DFT results

formula & symmetry & case & method & remark & result \\
\hline
monoclinic ordered CdSe$_{0.25}$Te$_{0.75}$ & Pm & - & GGA-PBE & doubtful: it includes the strain energy of another functional's geometry & relative energy vs. the Cm ordering with 42% heteroatomic pairs -1.844 meV atom⁻¹ \\
rhombohedral ordered AlAs$_{0.75}$Sb$_{0.25}$ & R3m & +3.6% (10$\bar{1}$0) biaxial strain & HSEsol & - & calculated direct band gap 0.874 eV \\